First-principles data

compound & system & functional & remark & NQCC C_Q for ¹⁷O [MHz] & EFG tensor asymmetry \\
\hline
low-density amorphous InGaZnO4 (5.53 g/cm³) & O atom (neighbours Ga at 1.86 Å (which has 4 O), Ga at 1.94 Å (4 O), In at 2.06 Å (5 O); 2.79 Å from the defect) at interstitial H (charge -1; as H on metal; nearest metals Ga at 1.6 Å, Zn at 1.7 Å, Ga at 3.1 Å, Ga at 3.1 Å and Ga at 3.1 Å) & LAK on r2SCAN geometries & such values missed their lab check; a learned potential made the glass; usually not the lowest form at this charge & 3.67 & 0.22 \\